crystal & system & functional & remark & result \\
\hline
bare InP(110) following fluorine adsorption, 12.2 × 10¹⁴ cm⁻² F added & reaction 1/2 F2(g) → F(surface), 1.47 nm² cell & r²SCAN+rVV10 & this method missed its lab check on metals; a rebuilt layer, which a real surface needn't reach & coverage-averaged reaction energy, 0 → this coverage -3.54 eV; average ΔE of reaction over the coverage range from 10.9 per nm² to the present coverage -3.45 eV \\
reaction C2* → 2 C* on Co/Si-terminated CoSi(100) precovered with 15.4 Si per nm² & 1.17 nm² cell & RPBE//rev-vdW-DF2 & the surface itself rearranges; the layer rearranges into a higher form than its reference, and a lower one may exist & ETS − EIS, with the adsorbed reactant as initial state 1.06 eV; reverse Ea relative to isolated adsorbed products 1.69 eV; transition-state energy relative to that on the clean surface, both referenced to the gas phase -1.54 eV \\
slab model of the orthorhombic Pca21 Hf0.5Zr0.5O2 (111) surface (free-standing, 5 cation layers) & polar axis c, Hf and Zr in alternate planes, with 4 × (O replaced by 2 F) on each face per 45 Å² cell & r²SCAN+rVV10 & not checked against measurements & cation interlayer relaxation Δd_1,2 vs. bulk (counted from the P+ surface) 4.8 %; cation interlayer relaxation Δd_2,3 vs. bulk (counted from the P+ surface) 0.1 %; cation interlayer relaxation Δd_3,4 vs. bulk (counted from the P+ surface) 0.7 %; cation interlayer relaxation Δd_4,5 vs. bulk (counted from the P+ surface) 9.9 % \\
diffusion of the Al self-interstitial along the coincidence interface of RuAl(110) with Ta-terminated WC-type TaN(0001) & matched at 6:10 surface cells, rotated by 24.7°, TaN strained by 1.6% and -0.5% & RPBE & the same calculation in r2SCAN missed its lab check; an idealized interface; the defect's lowest form includes an antisite, and might come apart & defect segregation energy with respect to bulk RuAl (negative = bound) -1.48 eV \\
epi-GaP on (001) Si with no strain relaxation & Ga atom (bonded to 2 Si at 2.36 Å and 2 P at 2.41 Å; at the interface) in a stack & r²SCAN ΔSCF on HSE06 geometries & atoms' shifts narrowly missed their lab check; one small model of the interface & Ga 2p BE shift (reference: mean peak position inside the GaP) -0.71 eV \\
isolated slab with 5 metal-atom layers built from bulk P21/c ZrO2 in the (-111) orientation & with 2 × (O replaced by 2 F) on each face per 44 Å² cell & LDA on r²SCAN+rVV10 geometries & not checked against measurements & surface energy (mean of both faces, relative to the crystal and free HF and H2O at 0 K) -0.25 J m-2; total energy referenced to the monoclinic (P21/c) bulk crystal and isolated HF and H2O at T = 0 K -70.4 meV per cation; ΔE per O → 2 F exchange vs. the bare slab (HF in, H2O out, negative if favorable) -2.144 eV; magnitude of the vacuum-level step across the film 0.72 eV \\
amorphous InGaZnO4 & Zn atom (bonded to 5 O; to 4 O without the defect; 3.47 Å from the defect) at interstitial H (charge -1; as H on metal; nearest metals Ga at 1.7 Å, Zn at 1.8 Å, Ga at 2.9 Å, Zn at 2.9 Å and Ga at 3.2 Å) & r2SCAN & such values missed their lab check; a learned potential made the glass; usually not the lowest form at this charge & C_Q(⁶⁷Zn) 26.4 MHz; EFG tensor asymmetry 0.79 \\
a-Si3N4 surface at coverages of 4.3 nm⁻² for NH2 and 4.3 nm⁻² for NH & C atom (bonded to 3 H and C; one of 3 alike) of intact adsorbed AlEt3, coverage 0.86 per nm² & r²SCAN on r²SCAN+rVV10 geometries & one small patch, and a learned potential made the glass; the surface is metastable, as it has a lower form & ground-state QTAIM charge of C 0.00 e; net Bader charge of the core-ionized carbon atom, core-hole charge included -1.08 e; number of electrons gained by the adsorbate on core-hole formation from Bader analysis, which overestimates the charge transfer 0.07; full span of initial-state C 1s XPS shifts within the set of like atoms (highest − lowest) 0.28 eV \\